Calculated properties

* barium tin titanium oxide Ba2SnTiO6 [P4/mmm], -2% isotropic strain within the (001) plane: TPSS hole effective mass (harmonic mean over directions) 1.329 m₀
* beta-Ge3N4: PBE (remark: doubtful) hole effective mass (harmonic mean over directions) 6.293 m₀
* MgPbSSe [R3m], -2.4% biaxial strain in the (11-20) plane: r2SCAN+SOC hole effective mass (harmonic mean over directions) 0.279 m₀
* Pb2F2ClBr [P4mm], +1.5% uniaxial deformation along [100]: optB86b-vdW hole effective mass (harmonic mean over directions) 1.263 m₀
* CaSrTi2O6 [Amm2], -3% biaxial strain in the (001) plane, other dimensions held: PBEsol hole effective mass (harmonic mean over directions) 1.188 m₀, E_strain 30.14 meV/atom, mean in-plane stress (negative in compression) -14.85 GPa
* ScGa2AlS6 [R3]: LDA hole effective mass (harmonic mean over directions) 1.129 m₀, G_VRH 35.69 GPa, aggregate Young's modulus Y (VRH) 95.45 GPa, C11 155.0 GPa, C12 81.57 GPa
* ordered SrHf0.5Ti0.5O3 [Amm2], -3% isotropic strain within the (001) plane: PBE (remark: doubtful) hole effective mass (harmonic mean over directions) 1.369 m₀, E_strain 25.10 meV/atom
* potassium bismuth oxide KBiO2 [R-3m]: r2SCAN hole effective mass (harmonic mean over directions) 2.057 m₀
* ordered Ge1.5Si1.5N4 [R3], +1.5% uniaxial deformation along [0001]: BLYP (remark: doubtful) hole effective mass (harmonic mean over directions) 1.401 m₀
* lithium lanthanum titanium oxide LiLaTi2O6 [I-42m], at 6 GPa: r2SCAN (remark: doubtful) hole effective mass (harmonic mean over directions) 2.489 m₀
* ordered PbHf0.5Ti0.5O3 [Pmm2]: LAK (remark: doubtful) hole effective mass (harmonic mean over directions) 0.594 m₀
* 4H-SiC [P63mc], +2% biaxial (0001) strain at constant perpendicular cell length: GFN1-xTB (tight binding) hole effective mass (harmonic mean over directions) 0.878 m₀, E_strain 14.09 meV/atom, mean in-plane stress (negative in compression) 9.573 GPa [lab value: unstrained SiC (4H, P63mc): hole mass 1 m_e (density-of-states)]
* Tl2PbSnI6 [P4/mmm]: PBE hole effective mass (harmonic mean over directions) 0.084 m₀
* β-tridymite SiO2 [P63/mmc], -2% isotropic strain within the (11-20) plane: PBE (remark: doubtful) hole effective mass (harmonic mean over directions) 1.520 m₀, E_strain 9.820 meV/atom
* Al6PAs5 [Pm], -3% isotropic strain within the (001) plane: PBEsol hole effective mass (harmonic mean over directions) 0.262 m₀, E_strain 21.79 meV/atom, mean in-plane stress (negative in compression) -5.322 GPa
* ordered Mg0.5Zn0.5In2O4 [F-43m]: PBE (remark: doubtful) hole effective mass (harmonic mean over directions) 1.681 m₀
* yttrium aluminum nitride YAlN2 [R-3m]: WC hole effective mass (harmonic mean over directions) 0.454 m₀
* La2Zr2O7 pyrochlore, +1% uniaxial deformation along [111], cell otherwise fixed: PBEsol (remark: doubtful) hole effective mass (harmonic mean over directions) 0.803 m₀
* GaAl3As4 [Cm], +3% shear strain between [001] and [010]: GLLB-SC hole effective mass (harmonic mean over directions) 0.288 m₀
* lead zirconium oxide PbZrO3 [P4mm], -2% isotropic strain within the (001) plane: rev-vdW-DF2 hole effective mass (harmonic mean over directions) 0.512 m₀
* γ-Si3N4 [Fd-3m], +1.6% biaxial strain in the (110) plane, other dimensions held: PBEsol (remark: doubtful) hole effective mass (harmonic mean over directions) 0.770 m₀
* ordered W0.75Mo0.25Te2 [Pmm2], -1.5% isotropic strain within the (010) plane: PBE hole effective mass (harmonic mean over directions) 0.540 m₀
* Zn3Pb5O8 [P4mm]: r2SCAN+rVV10 hole effective mass (harmonic mean over directions) 0.779 m₀
* RbNaBeF4 [P63]: PBEsol (remark: doubtful) hole effective mass (harmonic mean over directions) 6.628 m₀